Computed values

r2SCAN meta-GGA gives CdS in Pm-3n a conduction-band effective mass of 0.21 m_0. Measurements on CdS (phase not stated) find an electron mass of 0.2 m_e (isotropic).
linear response in PBEsol gives Y4GaGe3 in Pmm2 an electron-phonon interaction constant λ of 0.28.